Crystal & Space group & Case & Method & Remark & Result \\
\hline
CMoN2Ta2 & Amm2 & - & SevenNet-l3i5 (machine-learned potential) & without LO-TO splitting & highest zone-center phonon 666 cm-1 \\
Hf2ZrS6 & P-3m1 & Cl substituting for S (site 2 of 3), 1 in 24 & PBE+D3(BJ) & doubtful & net spin moment of the cell 0.224 μB; largest spin moment on one atom 0.033 μB \\
YZrB$_4$ & Immm & - & SevenNet-0 (machine-learned potential) & - & shear modulus (Hill average) 115.1 GPa; Young's modulus (Hill average) 288.2 GPa; highest zone-centre vibration of the computed cell 674.9 cm⁻¹; Poisson's ratio (Hill average) 0.252; longitudinal speed of sound in a polycrystal 7.889 km/s; transverse speed of sound in a polycrystal 4.542 km/s \\
diamond cubic Si & Fd-3m & (111) surface, 15.7 Å film, hydrogen-capped & PET-OMat-S (machine-learned potential) & - & surface energy relative to the bulk and H2 molecules 0.065 J/m² \\